First-principles data

KNaO (space group P4/nmm) | EOM-CCSD | F-centre mean absorption energy ⟨E_abs⟩ (EOM-CCSD): 3.74 eV | photon energy hν of the lowest F-centre band component (EOM-CCSD): 3.63 eV | EOM-CCSD splitting of the F-centre absorption band: 0.16 eV